First-principles data

At the r²SCAN level, a (001)-oriented surface of LiGdCuTe4 in P4/nmm shows an E_surf of 0.05 J m-2.

At the PBEsol level, a (111)-oriented surface of NaB6 in Pm-3m shows an E_surf of 1.63 J m-2.

At the r²SCAN level, the (221) surface of LaPd4Sb2 in P42/mnm shows an E_surf of 1.01 J m-2.

According to r²SCAN, a (110)-oriented surface of BeAl2S4 in I-42m (remark: may be polar) has an E_surf of 1.20 J m-2.

At the r²SCAN level, a (111)-oriented surface of Mn3Co4Ge6 in Cmm2 shows an E_surf of 1.32 J m-2.

According to PBEsol, a (211)-oriented surface of LiRuIn2 in Fm-3m has an E_surf of 1.29 J m-2.

According to r²SCAN, the (011) surface of YFe5Ga7 in Imm2 has an E_surf of 1.62 J m-2.

According to r²SCAN, a (111)-oriented surface of Ti2Ni-type Mg2Pd has an E_surf of 1.00 J m-2.

According to r²SCAN, a (110)-oriented surface of FeBe3 in Pm-3m has an E_surf of 3.05 J m-2.

According to r²SCAN+rVV10, a (0001)-oriented surface of BiCuP2Se6 in P-31c has an E_surf of 0.14 J m-2.

At the r²SCAN+rVV10 level, a (110)-oriented surface of Pb3SnTe4 in P4/mmm shows an E_surf of 0.31 J m-2.

According to r²SCAN, the (201) surface of Zr3S4 in Cmmm has an E_surf of 0.61 J m-2.